DFT results

| Crystal | Functional | Remark | Result |
|---|---|---|---|
| film of cubic AlAs(110) on tetragonal Ca4Sb2O(001) | r2SCAN+rVV10 | - | ideal work of separation 0.429 J/m2; minimum atom–atom distance between film and substrate 2.82 Å; interface dipole potential 0.954 eV |
| bilayer with CF on top of CdI2 | r2SCAN+rVV10 with HSE06 band edges | this method failed a lab check: barrier for holes | barrier height for holes going from the bottom layer to the top layer 2.37 eV |
| I4/mmm TiAl3(101) on P4/mmm MnPd(110) | r2SCAN+rVV10 | - | ideal work of separation 3.10 J/m2; minimum atom–atom distance between film and substrate 2.33 Å; work function of the film minus that of the substrate 0.273 eV |
| film of tetragonal ZrSiSe(001) on tetragonal Hf5Te4(110) | r2SCAN+rVV10 | - | ideal work of separation 0.839 J/m2; minimum atom–atom distance between film and substrate 2.74 Å; work function of the film minus that of the substrate 1.46 eV |